Calculations on YNpSb2 (P4/mmm) with DFT-PBEsol yield an elastic stiffness c12 of 86.40 GPa, an elastic stiffness c13 of 7.12 GPa, an elastic stiffness c33 of 187.6 GPa, an elastic stiffness c44 of 17.36 GPa, a maximum spin magnetic moment on a single atom of 3.589 μ_B and a ν (Hill average) of 0.293.